DFT results

YHfF7 [#4]; r2SCAN; r2SCAN electronic dielectric constant: 2.19
SrTlSb [Pnma]; r2SCAN+rVV10; ΔHf: -0.75 eV/atom